Calculated properties

When a Ga-for-Sn substitution (Ga_Sn) (site 1 of 2) in AuAg₁₂Sn₃ in Amm2 (1 in 6) is calculated with SOGGA, the density of electronic states g(E) within roughly 0.4 eV on either side of the Fermi level is 0.298 states/eV per atom.

When CrPd₅Te in P4/mmm is calculated with MGGAC (remark: not the ground state), the density of electronic states g(E) within roughly 0.4 eV on either side of the Fermi level is 0.682 states/eV per atom, the spin polarization P close to the Fermi level is 55.90 % and the maximum site-projected spin moment is 3.696 Bohr magnetons.

When a neutral Pd vacancy defect (Vac_Pd) (14-fold site) in MgYPd₅P₂ in P4/mmm (36-atom cell) is calculated with HSE06 hybrid DFT, the density of electronic states g(E) within roughly 0.4 eV on either side of the Fermi level is 0.203 states/eV per atom.

When a neutral Sb vacancy defect (Vac_Sb) in YPd₂Sb in P6₃/mmc (32-atom cell) is calculated with EV93, the density of electronic states g(E) within roughly 0.4 eV on either side of the Fermi level is 0.567 states/eV per atom.